DFT results

Q: What does HSE06 ΔSCF on r2SCAN+rVV10 geometries give for a surface Zr atom (bonded to 4 O, and to 2 O of the adsorbate; 0.8 Å below the adsorbate-free surface's top heavy atom) beside reacted acetylacetone (enol) (split into C5H7O2 (on Zr) and H (on O)) on bare monoclinic ZrO2(001) (coverage 0.93 per nm²) (remark: its lab check passed, but had no case like this; the surface is metastable, as it has a lower form; other products may be lower; less sure for a transition metal in a compound)?
A: The Zr 3d5/2 chemical shift referenced to the substrate's own Zr 3d5/2 line is -0.03 eV.